TASK gives an N vacancy decorated with 2 H atoms in the interfacial region of Si<sub>3</sub>N<sub>4</sub> on the polar faces of GaN (1.5 Å into the amorphous Si3N4 from interface 1, the Ga face, (0001), of GaN against Si3N4) (remark: one site in one model; shallow levels aren't counted; the passivant doesn't stay bonded at the defect; the defect moves or rebonds away from this site) a stable charge with the Fermi level at the VBM of GaN of 3 e and a stable charge with the Fermi level at the CBM of GaN of -1 e. HISS predicts that a V_N–F complex near the SiO<sub>2</sub>/polar GaN interface (3.9 Å into the GaN from interface 1, the Ga face, (0001), of GaN against SiO2) (remark: one site in one model; shallow levels aren't counted) has a stable charge with the Fermi level at the VBM of GaN of 2 e and a stable charge with the Fermi level at the CBM of GaN of 0.00 e.